DFT results

| compound | system | functional | remark | result |
|---|---|---|---|---|
| a-Ga-Zn-O (cation ratio Ga:Zn = 1:1) | Zn atom (bonded to 4 O; 3.43 Å from the defect) at interstitial H (charge +1; as a hydroxyl; nearest metals Zn at 2.2 Å, Ga at 2.3 Å, Zn at 2.4 Å, Zn at 2.6 Å and Ga at 2.6 Å) | r2SCAN meta-GGA | such values missed their lab check; a learned potential made the glass | quadrupole coupling C_Q of ⁶⁷Zn -18.5 MHz; field-gradient asymmetry η 0.02 |
| a-In-Zn-O (cation ratio In:Zn = 1:1) | Zn atom (bonded to 4 O; 3.99 Å from the defect) at an O vacancy (charge +2; the missing O was bonded to 2 In and 2 Zn; nearest metals In at 2.2 Å, Zn at 2.3 Å, Zn at 2.5 Å, In at 2.7 Å and Zn at 2.9 Å) | r2SCAN meta-GGA | such values missed their lab check; a learned potential made the glass; includes a lasting rearrangement of the glass | quadrupole coupling C_Q of ⁶⁷Zn 16.7 MHz; field-gradient asymmetry η 0.73 |
| a-Ga-Zn-O (cation ratio Ga:Zn = 2:1) | Zn atom (bonded to 4 O; 3.91 Å from the defect) at interstitial H (charge +1; as a hydroxyl; nearest metals Zn at 2.4 Å, Ga at 2.4 Å, Ga at 2.6 Å, Zn at 2.6 Å and Ga at 2.8 Å) | r2SCAN meta-GGA | such values missed their lab check; a learned potential made the glass; includes a lasting rearrangement of the glass | quadrupole coupling C_Q of ⁶⁷Zn 24.9 MHz; field-gradient asymmetry η 0.71 |
| a-In-Zn-O (cation ratio In:Zn = 1:5) | Zn atom (bonded to 4 O at 1.93 to 2.08 Å), no defects, quench #6 | r²SCAN with semicore states | such values missed their lab check; a learned potential made the glass | quadrupole coupling C_Q of ⁶⁷Zn 32.3 MHz |
| non-crystalline In–Ga–Zn oxide with [In]:[Ga]:[Zn] = 5:1:6 | Zn atom (bonded to 4 O; 3.69 Å from the defect) at an O vacancy with one H 2.6 Å away (charge -1; as H on metal; the missing O was bonded to 2 In and 2 Zn; the metals nearest to the vacant site are In at 1.6 Å, In at 1.9 Å, Zn at 2.6 Å, Zn at 2.7 Å and Zn at 2.9 Å) | HSE06 on r²SCAN geometries | such values missed their lab check; a learned potential made the glass; it may ionize in a larger cell; metals trap two of the electrons, and in HSE06 such forms are almost never as stable as charge +1; the sign means little, as η is near 1 | quadrupole coupling C_Q of ⁶⁷Zn 16.1 MHz |
| amorphous In-Ga-Zn oxide (In:Ga:Zn = 1:1:4) | Zn atom (bonded to 4 O at 1.93 to 1.99 Å), defect-free, quenched sample 6 | r²SCAN with semicore states | such values missed their lab check; a learned potential made the glass | quadrupole coupling C_Q of ⁶⁷Zn 12.1 MHz |
| non-crystalline In–Ga–Zn oxide with [In]:[Ga]:[Zn] = 2:1:2 | Zn atom (bonded to 4 O; 2.32 Å from the defect) at an O vacancy (charge 0; the missing O was bonded to 1 In and 3 Zn; nearest metals Zn at 1.5 Å, In at 1.9 Å, Zn at 2.3 Å, Zn at 2.5 Å and Zn at 3.7 Å) | r2SCAN meta-GGA | such values missed their lab check; a learned potential made the glass | quadrupole coupling C_Q of ⁶⁷Zn -21.5 MHz; field-gradient asymmetry η 0.72 |
| a-In-Zn-O (cation ratio In:Zn = 1:3) | Zn atom (bonded to 4 O; 2.43 Å from the defect) at an O vacancy (charge +2; the missing O was bonded to 1 In and 3 Zn; nearest metals Zn at 2.2 Å, Zn at 2.4 Å, Zn at 2.4 Å, In at 2.6 Å and Zn at 3.1 Å) | r2SCAN meta-GGA | such values missed their lab check; a learned potential made the glass | quadrupole coupling C_Q of ⁶⁷Zn 44.9 MHz; field-gradient asymmetry η 0.19 |